Computed values

We ran r2SCAN on tetragonal BeZn3S4 (I-42m, tetragonal) and found that its gap slope with pressure is 62.2 meV/GPa, its computed gap slope with log volume is -5.16 eV, its computed least direct gap slope with log volume is -5.16 eV and its hydrostatic bulk modulus is 83.0 GPa.
When FeBO3 (Pnma) is calculated with r2SCAN+U, the field gradient Vzz (Fe) is -3.43 ×10²¹ V/m², the field gradient's asymmetry (Fe) is 0.99, the field gradient Vzz (B) is 2.90 ×10²¹ V/m², the field gradient's asymmetry (B) is 0.11, the quadrupole coupling size (B) is 2.85 MHz and the highest NQR line (B) is 1.43 MHz.